{"formula": "bare Ge(100) slab with p(2×2) dimer buckling", "case": "Hf atom (in C9H24HfN3; bonded to 3 N, and to 2 Ge of the surface) of the adsorbed product of the step Hf(NEtMe)4 → Hf(NEtMe)3* + NEtMe*, surface coverage 0.78 nm⁻²", "xc": "r2SCAN on r2SCAN+rVV10 geometries", "remark": "the product may have lower forms; less sure, as electrons probably drifted into a level that the hole pulls down", "Bader charge on Hf in the core-hole state, including the charge of the hole [e]": 1.77, "adsorbate Bader electron gain in the core-hole state (overstates charge transfer)": 0.84}
{"formula": "CuAu-ordered GaAlAs2", "sg": "P-4m2", "case": "interstitial B, an ordered alloy", "xc": "G₀W₀@r2SCAN + r2SCAN relaxation energies", "remark": "a lower state may be missing; not converged with the cell's size; not checked against measurements", "transition level ε(1-/1+) measured from the VBM [eV]": 1.32}
{"formula": "dissociation step *CCHCHCCHC → *CCHCHC + *CHC on N/Rh(111) with 4.0 N atoms per nm² already on the surface", "case": "lateral cell area: 1.01 nm²", "xc": "RPBE//rev-vdW-DF2", "reverse reaction barrier with respect to separately adsorbed products [eV]": 1.20, "ΔΔE_TS (covered − clean, each vs. gas phase) [eV]": 0.85}
{"formula": "amorphous In-Zn-O with In:Zn = 1:1", "case": "Zn atom (bonded to 4 O; 3.73 Å from the defect) at an O vacancy (charge +2; the missing O was bonded to 2 In and 1 Zn; nearest metals In at 2.0 Å, In at 2.1 Å, Zn at 2.8 Å, Zn at 3.3 Å and Zn at 3.5 Å)", "xc": "r²SCAN", "remark": "such values missed their lab check; a learned potential made the glass", "C_Q(⁶⁷Zn) [MHz]": -17.5, "electric-field-gradient (EFG) asymmetry η": 0.47}
{"formula": "isolated O⁰–Sn⁰ atom pair", "case": "minimum-energy electronic state among those found", "xc": "scalar-relativistic r2SCAN", "energy of the HOMO with the atoms 0.2 Å apart [eV]": -6.10, "energy of the HOMO with the atoms 0.25 Å apart [eV]": -5.82, "energy of the HOMO with the atoms 0.3 Å apart [eV]": -5.63, "energy of the HOMO with the atoms 0.35 Å apart [eV]": -5.17, "energy of the HOMO with the atoms 0.4 Å apart [eV]": -4.06, "energy of the HOMO with the atoms 0.45 Å apart [eV]": -3.15}
{"formula": "gaseous SnH3(NMe2)", "case": "name: (dimethylamido)trihydridotin", "xc": "ωB97X-D3(BJ)", "center-to-ligand d_min(Sn–H) [Å]": 1.702, "maximum centre-to-ligand Sn–H distance [Å]": 1.715, "Sn-N internuclear distance [Å]": 2.021, "smallest ∠(H–Sn–H) [degrees]": 110, "largest hydrogen–tin–hydrogen bond angle [degrees]": 113, "minimum H-Sn-N angle [degrees]": 106}
{"formula": "isolated Br⁰–La⁰ atom pair", "case": "lowest-energy state found, classical scattering from the repulsive branch, La incident on Br at rest, as a function of laboratory energy", "xc": "scalar-relativistic r2SCAN", "remark": "not checked against measurements", "nuclear stopping power per unit atomic number density at 274 eV [eV Å²]": 706, "nuclear stopping power per unit atomic number density at 822 eV [eV Å²]": 1290, "nuclear stopping power per unit atomic number density at 2738 eV [eV Å²]": 2310, "nuclear stopping power per unit atomic number density at 8215 eV [eV Å²]": 3660}
{"formula": "quartz (SiO2)", "sg": "No. 154", "case": "P_O center, q = 0, S = 1/2, approximately C1 symmetry", "xc": "DD-PBE0 on HSE06 geometries", "total spin population on the O atoms [electrons]": 0.15, "total spin population on the P atoms [electrons]": 0.80, "total spin population on the Si atoms [electrons]": 0.04}
{"formula": "Mg3Au", "sg": "No. 194", "case": "DFT-r2SCAN optimised crystal structure", "xc": "LAK + Boltzmann transport with a constant mean free path", "remark": "the same calculation in r2SCAN missed its lab check", "single-band carrier concentration at 295 K from the absolute value of the mean RH [×10²² cm⁻³]": 2.53, "Hall mobility per nanometre of carrier mean free path (T = 295 K) [cm²/Vs]": 1.69}
{"formula": "gas-phase protolysis Pt(CH3)3Cp + HCOOH → Pt(HCOO)(CH3)2Cp + CH4", "xc": "r2SCAN-D4//ωB97X-D3(BJ)", "remark": "the same calculation in ωB97M-V missed its lab check on transition metals' reaction enthalpies", "ΔHr(T = 298 K) [kJ/mol]": -37.7}
{"formula": "acidic hydrolysis of the SiC or SiCO cluster model Si(OH)3-CH2CH2SiH3 at its Si–C bond by H3O⁺ in the aqueous phase", "case": "microsolvated by 3 additional H2O, c(etchant) = 1 mol/L, dissociative path", "xc": "LC-ωPBE-D3(BJ)/SMD//B3LYP-D4", "remark": "this method missed its lab check; probably too high, as the hydronium must stay beside the bond", "relative Gibbs energy of the pre-reactive complex (25 °C, separated reactants as zero) [kJ/mol]": 27.8, "Gibbs energy of the first transition state relative to the separated reactants (Si-C breaks and 2 H transfers, 25 °C) [kJ/mol]": 186.2, "relative Gibbs free energy of the intermediate at 25 °C (bond broken and not replaced, separated reactants = 0) [kJ/mol]": 113.7, "product-complex free energy at 25 °C, referenced to the free reactants [kJ/mol]": -54.1}
{"formula": "bare Al(110)", "case": "recoil ejection of Al from the surface, kick along the outward normal to the Al atom, which has 7 Al-Al bonds to the surface and is outermost, 0.90 nm² cell at 0 K, one trajectory after a recoil of 4.102 eV", "xc": "r2SCAN molecular dynamics", "kinetic energy of Al along the surface normal at t = 92.94 fs [eV]": 0.73, "kinetic energy of Al along the surface normal at t = 116.28 fs [eV]": 0.52}
{"formula": "the aqueous cleavage of the Si-O bond of Si(OH)3-OH by water (helped by H3PO4)", "case": "3 further explicit waters, etchant at 1 mol/L, associative path", "xc": "LC-ωPBE-D3(BJ)/SMD//B3LYP-D4", "remark": "this method missed its lab check", "relative Gibbs energy of the pre-reactive complex (25 °C, separated reactants as zero) [kJ/mol]": 26.8, "relative free energy ΔG of the adduct IM1 at 25 °C (separated reactants taken as zero) [kJ/mol]": 77.4, "relative Gibbs energy of the adduct INT2 (25 °C, separated reactants as zero) [kJ/mol]": 68.2, "product-complex free energy at 25 °C, referenced to the free reactants [kJ/mol]": 19.6}
{"formula": "*CH3CH(CH3)N + *O → *CH3C(CH3)N + *OH on Ni(111)", "xc": "r2SCAN+rVV10//rev-vdW-DF2", "remark": "not checked against measurements", "energy change of the surface reaction, each species adsorbed on its own [eV]": -0.15}
{"formula": "Sc(C2H4)Br2 on Al/Sc-terminated Al3Sc(111)", "xc": "RPBE//rev-vdW-DF2", "remark": "the same calculation in rev-vdW-DF2 missed its lab check", "ΔE_form (ref. Sc(s), HBr(g), CH4(g), H2(g)) [eV]": -2.19}
{"formula": "hydroxylated m-ZrO2(-111) with 4.5 bridging OH/nm²", "case": "reaction [C4H9S]* + Ru(EtCp)2 → EtCp* + [C4H9S]Ru(EtCp)* (Ru(EtCp)2 = bis(ethylcyclopentadienyl)ruthenium) at a full inhibitor layer of butanethiol (bound by BuSH + OH* → C4H9S* + H2O; 3.0 per nm²), less one molecule per cell,, 1.33 nm² slab cell, gas phase at 10 Pa", "xc": "transition-state theory on rev-vdW-DF2//r2SCAN+rVV10", "remark": "not checked against measurements; from a constrained structure, not a true saddle; with estimated vibrations", "log10 of the rate constant from the adsorbed state in s⁻¹ at 250 °C": -7.7}
{"formula": "V_O in a TiN(001)/m-HfO2(010)/TiN(001) stack", "case": "site in the monoclinic-phase HfO2 film with 3 Hf bonds, 4.2 Å from the electrode's outermost plane at interface 2, 9.4×10¹³ cm⁻²", "xc": "HSE06", "remark": "one site in one model; includes another atom's leaving its site; not checked against measurements", "defect formation energy at the electrode Fermi level, referenced to O2 molecules [eV]": 6.00, "energy of O uptake by the electrode from this site onto an interior N site, the N relocating towards or into the interface (negative when downhill) [eV]": 6.37, "O scavenging energy, site to pre-existing electrode N vacancy (negative if favorable) [eV]": 1.99, "energy to move O from this site to the nearer interface (negative if favorable) [eV]": 0.21}
{"formula": "Rh_5/θ-TaN(0001):NH (1 ML, on the next N sites)", "case": "most favorable stacked or standing-up configuration", "xc": "PBEsol", "remark": "an idealized termination", "shortest Rh-Rh distance in the cluster [Å]": 2.35, "shortest adsorbate–H(surface) distance [Å]": 2.12, "net Bader charge of the cluster [e]": 0.26, "μ_spin(cluster), Hirshfeld [Bohr magnetons]": 3.0, "binding energy of the cluster to the surface, relative to the free cluster in the same frozen geometry (positive if bound) [eV]": 3.05}
{"formula": "wurtzite-structure GaN with 25% of its cation sites occupied by Sc", "case": "(0001) growth plane, +1% biaxial strain, one quasi-random Ga36Sc12N48 simulation cell, free of domain walls", "xc": "r2SCAN+rVV10", "remark": "not checked against measurements", "elastic stiffness C11 [GPa]": 291, "elastic stiffness C12 [GPa]": 133, "elastic stiffness C13 [GPa]": 117, "elastic stiffness C33 [GPa]": 248, "elastic stiffness C44 [GPa]": 85}
{"formula": "Hf0.5Zr0.5O2:Sc (Pca2₁, 12.5% cation-site substitution, 3.12% of O sites vacant for charge balance)", "case": "(001) film, +2% epitaxial strain, one Hf14Zr14Sc4O62 SQS supercell", "xc": "LDA", "remark": "not checked against measurements", "a lattice parameter [Å]": 5.245, "b-axis lattice constant [Å]": 5.106, "c [Å]": 4.976}
{"formula": "clean (110) facet of W", "case": "reaction MoOCl4 → MoOCl3* + Cl* at a full inhibitor layer of acetylacetone (enol) (bound by Hacac → C5H7O2* + ½ H2; 2.7 per nm²), less one molecule per cell,, slab cell with a surface area of 1.48 nm²", "xc": "optB88-vdW//r2SCAN+rVV10", "remark": "not checked against measurements; other bonds change too", "ΔE_rxn (separated reactants → adsorbed products) [eV]": -5.49}
{"formula": "Cl occupying the oxygen site in underdense a-InGaZnO4 (ρ = 5.24 g cm⁻³)", "case": "O site originally coordinated by two Zn at 2.02 and 2.04 Å and two In at 2.22 and 2.23 Å", "xc": "r²SCAN", "remark": "a learned potential made the glass; not checked against measurements; one site in one model; in a larger cell the conduction band may take its electrons", "transition level ε(1-/1+) measured down from the CBM [eV]": -0.81}
{"formula": "monoclinic HfO2", "sg": "P21/c", "case": "interstitial Ru, net spin 2 μB at charge +4 and 1 μB at charge +3", "xc": "DD-r2SCAN", "remark": "an unsure charge correction", "mass-weighted displacement ΔQ between charge states +4 and +3 [amu^½ Å]": 2.23, "maximum displacement of any atom between the q = +4 and q = +3 geometries [Å]": 0.12}
{"formula": "tetragonal P42/nmc Hf0.5Zr0.5O2 with Gd substituting 12.5% of the cation sites and charge-compensating vacancies on 3.12% of the O sites", "case": "coherent with the (111) plane of the polar phase at 0% biaxial strain, in its own most stable orientation, one SQS supercell (Hf14Zr14Gd4O62)", "xc": "r2SCAN+rVV10", "remark": "the tetragonal cell is distorted, and is tetragonal only on average; nearer to cubic than to tetragonal", "V per cation [Å3]": 34.06, "average biaxial film stress σf (compressive negative) [GPa]": 1.9}